B2 IrAl in Pm-3m, Mo substituting for Ir, 6.25% Mo by PBEsol+DMFT => maximum long-time d-shell magnetic moment in the paramagnetic phase 0.202 μB, maximum equal-time d-shell moment 1.595 μB
hexagonal palladium monoselenide in P6₃/mmc by PBEsol+DMFT => maximum long-time d-shell magnetic moment in the paramagnetic phase 0.056 μB, maximum equal-time d-shell moment 0.880 μB, quasiparticle mass renormalization 1.092
cubic SnFe₂Ta in Fm-3m by PBEsol+DMFT (remark: not the ground state) => maximum long-time d-shell magnetic moment in the paramagnetic phase 0.824 μB, maximum equal-time d-shell moment 1.849 μB
MoMnFeGa in F-43m, (110) surface, 4.1 Å film by PBEsol+DMFT => maximum long-time d-shell magnetic moment in the paramagnetic phase 2.336 μB, maximum equal-time d-shell moment 2.888 μB
tetragonal CuPt₁₂Rh₃ in P4/mmm, Fe dopant on a Pt site (site 3 of 5), with 8.33% iron by PBEsol+DMFT => maximum long-time d-shell magnetic moment in the paramagnetic phase 2.869 μB, maximum equal-time d-shell moment 3.035 μB
tetragonal molybdenum(IV) oxide by PBEsol+DMFT => maximum long-time d-shell magnetic moment in the paramagnetic phase 1.637 μB, maximum equal-time d-shell moment 2.127 μB
tetragonal NbTa₂O₆ in P4₂/mnm by PBEsol+DMFT => maximum long-time d-shell magnetic moment in the paramagnetic phase 0.386 μB, maximum equal-time d-shell moment 1.452 μB
orthorhombic GaFe₄W₂V in Pmmm by PBEsol+DMFT => maximum long-time d-shell magnetic moment in the paramagnetic phase 1.462 μB, maximum equal-time d-shell moment 2.118 μB
monoclinic NiPdTi₂Si₄ in Pm, W dopant on a Ti site (7-fold site), substituted fraction x = 1/8 by PBEsol+DMFT => maximum long-time d-shell magnetic moment in the paramagnetic phase 0.128 μB, maximum equal-time d-shell moment 1.649 μB
tetragonal Ir₄Ru₅ in I4/mmm by PBEsol+DMFT => maximum long-time d-shell magnetic moment in the paramagnetic phase 0.113 μB, maximum equal-time d-shell moment 1.580 μB, quasiparticle mass renormalization 1.118
B20 manganese silicide by PBEsol+DMFT => maximum long-time d-shell magnetic moment in the paramagnetic phase 0.634 μB, maximum equal-time d-shell moment 1.946 μB, quasiparticle mass renormalization 1.783
ThCr2Si2-type Co₂RbSe₂ in I4/mmm, (101) face, 11.0 Å thick by PBEsol+DMFT => maximum long-time d-shell magnetic moment in the paramagnetic phase 1.732 μB, maximum equal-time d-shell moment 1.967 μB
antifluorite dilithium oxide, Pd dopant on a Li site, substituted fraction x = 1/32 by PBEsol+DMFT => maximum long-time d-shell magnetic moment in the paramagnetic phase 0.884 μB, maximum equal-time d-shell moment 0.966 μB
tetragonal CrCuSr₂O₃S in P4/nmm, (100) face, 7.7 Å thick by PBEsol+DMFT => maximum long-time d-shell magnetic moment in the paramagnetic phase 2.902 μB, maximum equal-time d-shell moment 3.048 μB
orthorhombic CuLaO₃ in Ama2, (010) face, 6.3 Å thick by PBEsol+DMFT => maximum long-time d-shell magnetic moment in the paramagnetic phase 0.021 μB, maximum equal-time d-shell moment 0.809 μB
pseudobrookite-type TiGa₂O₅ by PBEsol+DMFT => maximum long-time d-shell magnetic moment in the paramagnetic phase 0.000 μB, maximum equal-time d-shell moment 1.160 μB